Formula & Case & Theory & Remark & Result \\
\hline
gaseous RhCp(CO)(N2) & name: carbonyl(cyclopentadienyl)(dinitrogen)rhodium & ωB97X-D3(BJ) & - & Hirshfeld charge on the Rh atom 0.21 e; Hirshfeld charge on the cyclopentadienyl ligand -0.10 e; Hirshfeld charge on the carbonyl ligand -0.10 e; Hirshfeld charge on the dinitrogen ligand -0.02 e \\
gaseous RhCp(CO)(NMe3)⁺ & doublet, cation of: carbonyl(cyclopentadienyl)(trimethylamine)rhodium & ωB97X-D3(BJ) & - & Hirshfeld charge on the Rh atom 0.37 e; Hirshfeld charge on the cyclopentadienyl ligand 0.21 e; Hirshfeld charge on the carbonyl ligand 0.07 e; Hirshfeld charge on the trimethylamine ligand 0.35 e; Hirshfeld spin population on the Rh atom 0.63; Hirshfeld spin population on the cyclopentadienyl ligand 0.29 \\
gaseous RhOCl2 & name: dichlorooxorhodium & ωB97X-D3(BJ) & - & Hirshfeld charge on the Rh atom 0.55 e; Hirshfeld charge on the O atom -0.19 e; Hirshfeld charge on each Cl atom -0.18 e; Hirshfeld spin population on the Rh atom 0.55; Hirshfeld spin population on the O atom 0.43; Hirshfeld spin population on each Cl atom 0.01 \\
gaseous RhBr & name: rhodium monobromide & ωB97X-D3(BJ) & - & Hirshfeld charge on the Rh atom 0.37 e; Hirshfeld charge on the Br atom -0.37 e; Hirshfeld spin population on the Rh atom 1.94; Hirshfeld spin population on the Br atom 0.06 \\
gaseous Rh(NH2)3⁻ & doublet, anion of: triamidorhodium & ωB97X-D3(BJ) & - & Hirshfeld charge on the Rh atom 0.13 e; least positive Hirshfeld charge on one amido ligand -0.39 e; most positive Hirshfeld charge on one amido ligand -0.35 e; Hirshfeld spin population on the Rh atom 0.76; lowest Hirshfeld spin population on one amido ligand 0.07; highest Hirshfeld spin population on one amido ligand 0.09 \\
gaseous RhCp(CO)(PMe3)⁺ & doublet, cation of: carbonyl(cyclopentadienyl)(trimethylphosphine)rhodium & ωB97X-D3(BJ) & - & Hirshfeld charge on the Rh atom 0.30 e; Hirshfeld charge on the cyclopentadienyl ligand 0.20 e; Hirshfeld charge on the carbonyl ligand 0.05 e; Hirshfeld charge on the trimethylphosphine ligand 0.45 e; Hirshfeld spin population on the Rh atom 0.62; Hirshfeld spin population on the cyclopentadienyl ligand 0.27 \\
gaseous Rh(iPr-amd) & name: (N,N'-diisopropylacetamidinato)rhodium & ωB97X-D3(BJ) & a ground state's spin is unsure & Hirshfeld charge on the Rh atom 0.13 e; Hirshfeld charge on the N,N'-diisopropylacetamidinato ligand -0.13 e \\
gaseous Rh(CO)⁺ & triplet, cation of: carbonylrhodium & ωB97X-D3(BJ) & - & Hirshfeld charge on the Rh atom 0.81 e; Hirshfeld charge on the carbonyl ligand 0.19 e; Hirshfeld spin population on the Rh atom 1.94; Hirshfeld spin population on the carbonyl ligand 0.06 \\
gaseous RhH(CO)3⁺ & doublet, cation of: tricarbonylhydridorhodium & ωB97X-D3(BJ) & - & Hirshfeld charge on the Rh atom 0.49 e; Hirshfeld charge on the H atom -0.02 e; least positive Hirshfeld charge on one carbonyl ligand 0.17 e; most positive Hirshfeld charge on one carbonyl ligand 0.18 e; Hirshfeld spin population on the Rh atom 0.97; Hirshfeld spin population on the H atom 0.00 \\
gaseous RhF5⁻ & doublet, anion of: rhodium pentafluoride & ωB97X-D3(BJ) & - & Hirshfeld charge on the Rh atom 0.73 e; least positive Hirshfeld charge on one F atom -0.36 e; most positive Hirshfeld charge on one F atom -0.29 e; Hirshfeld spin population on the Rh atom 0.76; lowest Hirshfeld spin population on one F atom -0.03; highest Hirshfeld spin population on one F atom 0.07 \\
gaseous RhCl(PF3)⁻ & doublet, anion of: chloro(trifluorophosphine)rhodium & ωB97X-D3(BJ) & - & Hirshfeld charge on the Rh atom -0.10 e; Hirshfeld charge on the Cl atom -0.53 e; Hirshfeld charge on the trifluorophosphine ligand -0.37 e; Hirshfeld spin population on the Rh atom 1.03; Hirshfeld spin population on the Cl atom 0.01; Hirshfeld spin population on the trifluorophosphine ligand -0.04 \\
gaseous RhCp(CO)⁻ & doublet, anion of: carbonyl(cyclopentadienyl)rhodium & ωB97X-D3(BJ) & - & Hirshfeld charge on the Rh atom 0.02 e; Hirshfeld charge on the cyclopentadienyl ligand -0.61 e; Hirshfeld charge on the carbonyl ligand -0.41 e; Hirshfeld spin population on the Rh atom 0.78; Hirshfeld spin population on the cyclopentadienyl ligand 0.12; Hirshfeld spin population on the carbonyl ligand 0.10 \\